First-principles data

[GGA-PBEsol] Nb₃O₁₀V (P1) (remark: doubtful: it relaxed to a cell whose proportions differ from the given one's by over 8%): energy of mixing from Nb2O5 and V2O5 in the C2/m structure = 18.65 meV/atom